crystal  symmetry  case  theory  remark  result
Mg2AgInSe4 (magnesium silver indium selenide)  I-42m  Si-on-In substitution, 1-in-5 replacement  TM  doubtful: it includes the strain energy of another functional's geometry  substitution energy E_sub 1.8 eV
SiBiTe3  P-31m  -  MACE-MPA-0+D3(BJ) (machine-learned potential)  -  G_Hill 16.79 GPa; VRH Young's modulus 42.83 GPa; elastic modulus C11 64.00 GPa; elastic modulus C12 20.38 GPa; elastic modulus C13 18.60 GPa; elastic modulus C33 46.66 GPa